When the etch step (*Si)SiF3 + Br(g) → *Si• + SiBrF3(g) (Br• breaking the last Si-Si back bond; once the site has reacted with 2 F2) on Si(111) with a full layer of F, one on each top Si atom (1.15 nm² cell) is calculated with RPBE//r²SCAN+rVV10 (remark: not checked against measurements; an adsorbed atom starts beneath the surface), the desorption energy of the volatile product is -0.30 eV.
When the reaction Me-amd* → CH3CNCH3* + CH3N* on Al-terminated Ni2Al3(10-11) (Me-amd: N,N'-dimethylacetamidinate) is calculated with r²SCAN+rVV10//rev-vdW-DF2 (remark: the same calculation in rev-vdW-DF2 missed its lab check), the activation barrier relative to the adsorbed reactant is 0.67 eV.